Simulation summary

Task: estimate the r2SCAN+D3(BJ)-ATM result for the monoclinic TiNb₄ (100) surface in #12 (film thickness 13.4 Å).
Answer: work function 3.63 eV

Task: estimate the HSE06 result for indium at the tin position in tetragonal SnHg₃S₄ in #121 (1 of 4 replaced) (remark: doubtful: it includes the strain energy of another functional's geometry).
Answer: ΔE_sub -0.60 eV

Q: What does r²SCAN give for tetragonal Pu₂Ni₂In in #127 (remark: not the ground state)?
A: The mean density of states in a window of roughly ±0.4 eV centred on EF is 1.292 states/eV per atom, the spin polarization near the Fermi level is 57.52 % and the maximum local spin moment is 4.751 Bohr magnetons.

Task: estimate the PET-MAD-S 1.6 (machine-learned potential) result for ScPdP in Pnma.
Answer: ΔHf -1.35 eV/atom

Q: What does rVV10 give for neutral interstitial tin in monoclinic NbSnPt₂S₈ in #12 (24-site supercell) (remark: doubtful: the average over energy may be far from the value at the Fermi level itself, and can even change the other way)?
A: The mean density of states in a window of roughly ±0.4 eV centred on EF is 0.297 states/eV per atom.

Task: estimate the HSE06 result for monoclinic Mg₈SiGe₃O₁₆ in #6.
Answer: theoretical band gap Eg 5.68 eV

Q: What does r²SCAN give for the trigonal KCrOsO₆ (11-20) surface in #149 (film thickness 7.6 Å) (remark: not the ground state)?
A: The surface energy σ is 0.01 J m⁻².

Q: What does r²SCAN give for tetragonal Pt₂CuGa in #139?
A: The ΔHf is -0.52 eV/atom.

Q: What does r²SCAN give for a neutral vacant palladium site in half-Heusler TiPdGe (48 atoms per supercell, pure elements as reference)?
A: The E_form is 2.22 eV.

Task: estimate the PBEsol result for the orthorhombic NiS₂ (100) surface in #58 (film thickness 9.0 Å).
Answer: surface energy σ 0.69 J m⁻²

Q: What does HISS give for the (001) surface of MnPt6Ni5 in P2/m (6.5 Å film)?
A: The maximum local spin moment is 4.288 Bohr magnetons.

Task: estimate the HSE06 result for P substituting for N (site 3 of 3) in Sc3In2AlN6 in P-3m1 (1 in 18) (remark: doubtful: it includes the strain energy of another functional's geometry).
Answer: ΔE_sub 2.36 eV

Task: estimate the PBEsol result for orthorhombic Ta₂WMo₂ in #42.
Answer: compression modulus 259 GPa

Task: estimate the PBEsol result for a neutral vacant zirconium site (site 2 of 2) in monoclinic Zr₃Ta₅C₈ in #12 (48 atoms per supercell, pure elements as reference).
Answer: E_form 6.68 eV

Q: What does optB88-vdW give for tetragonal V₅Rh₄Pd in #123 (remark: doubtful: it includes the strain energy of another functional's geometry)?
A: The ΔHf is -0.33 eV/atom.

Q: What does PBEsol give for triclinic Sb₄In₂SeS₇Cl₂ in #1?
A: The electron effective mass m* is 0.23 m0.

Q: What does TASK give for the (100) surface of BeCdSe2 in Pna21 (13.5 Å film)?
A: The ionization potential (IP) is 6.09 eV.

Q: What does HSE06 give for a neutral vacant gallium site in cubic BaAuGa in #198 (24 atoms per supercell, pure elements as reference) (remark: doubtful: it includes the strain energy of another functional's geometry)?
A: The E_form is 1.81 eV.

Task: estimate the r²SCAN result for bismuth at the selenium position in alpha-GeSe (1 of 16 replaced) (remark: doubtful: it includes the strain energy of another functional's geometry).
Answer: ΔE_sub 1.87 eV

Task: estimate the r²SCAN result for niobium at the selenium position in monoclinic CuSeO₄ in #15 (1 of 6 replaced) (remark: doubtful).
Answer: theoretical largest gap near EF 1.266 eV

Task: estimate the MS-B86bl result for monoclinic Ta₂W₃Mo₂ in #12.
Answer: mean density of states in a window of roughly ±0.4 eV centred on EF 0.478 states/eV per atom

Task: estimate the r²SCAN result for a neutral vacant cadmium site (site 3 of 3) in triclinic Cd₃Hg₃SeTe₅ in #1 (24 atoms per supercell, pure elements as reference).
Answer: E_form 2.56 eV

Task: estimate the HSE06 result for orthorhombic Pt₄Se₃SO₁₆ in #44.
Answer: mass density 7.604 g cm⁻³, mean NN distance 1.817 Å, lattice parameter a 6.495 Å, unit-cell edge length b 12.66 Å, unit cell dimension c 6.933 Å and average distance from Se to its 2 nearest neighbors 1.680 Å

Q: What does AM05 give for trigonal BaLaPd₂Ga₂ in #164?
A: The mean density of states in a window of roughly ±0.4 eV centred on EF is 0.830 states/eV per atom.

Q: What does HSE06 give for lead at the copper position in tetragonal CuBS₂ in #122 (1 of 8 replaced) (remark: doubtful: it includes the strain energy of another functional's geometry)?
A: The ΔE_sub is 4.96 eV.

Task: estimate the LAK result for a neutral Cu interstitial in CuGa5 in I4/mcm (24-atom cell).
Answer: mean density of states in a window of roughly ±0.4 eV centred on EF 0.304 states/eV per atom

Task: estimate the optB88-vdW result for Pb substituting for Mo (next to 6 Mo and 2 Ta) in TaMo8 in I4/mmm (1 in 24).
Answer: mean density of states in a window of roughly ±0.4 eV centred on EF 0.629 states/eV per atom

Task: estimate the HSE06 result for gallium at the tin position (site 2 of 3) in orthorhombic Ca₂AgZn₃Sn₄ in #21 (1 of 12 replaced).
Answer: mean density of states in a window of roughly ±0.4 eV centred on EF 0.222 states/eV per atom

Task: estimate the HSE06 result for the rhombohedral RbScS₂ (11-20) surface in #166 (film thickness 5.7 Å).
Answer: electron affinity χ 2.08 eV

Task: estimate the r²SCAN result for the orthorhombic Ca₂Pt₂Sn (100) surface in #71 (film thickness 4.4 Å).
Answer: mean NN distance 2.712 Å, geometric slab thickness excluding atomic radii 3.362 Å and smallest interatomic separation 2.583 Å

Task: estimate the r2SCAN+SOC result for Pt substituting for Pd in PdCo3SiGe3 in Cm (1 in 4).
Answer: mean density of states in a window of roughly ±0.4 eV centred on EF 0.518 states/eV per atom

Q: What does HISS give for the hexagonal U₃O₈ (10-10) surface (film thickness 5.9 Å)?
A: The maximum local spin moment is 0.863 Bohr magnetons.